Simulation summary

With LDA, we obtain for Mo3Sb7 (space group Im-3m) (ε_[001] = +2%, uniaxial) a computed band gap of 0.00 eV.

With AM05, we obtain for gamma′-Ni3Al (ε_[111] = +1.6%, uniaxial) a computed band gap of 0.00 eV. Experiment gives unstrained Ni3Al (Cu3Au type, Pm-3m) a band gap of 0 eV (a metal, no gap).

With optPBE-vdW, we obtain for ScGe2SbTe5 (space group P3m1) a computed band gap of 0.46 eV.

With r2SCAN, we obtain for MgCu2SiS2TeSe (space group P1) an energy per atom referenced to the Cm-ordered phase with 67% unlike pairs of 12.28 meV atom⁻¹.